First-principles data

r2SCANh run on CaMg₂CdTe₂Se₂ [No. 139] (remark: doubtful: the cell and its end members may not have kept one structure) finished: mixing enthalpy with respect to I4/mmm CaMg₂CdSe₄ and I4/mmm CaMg₂CdTe₄ = 26.43 meV per atom
PBEsol run on CaMg₂CdTeSe₃ [No. 71] (remark: doubtful: the cell and its end members may not have kept one structure) finished: mixing enthalpy with respect to I4/mmm CaMg₂CdSe₄ and I4/mmm CaMg₂CdTe₄ = 34.17 meV per atom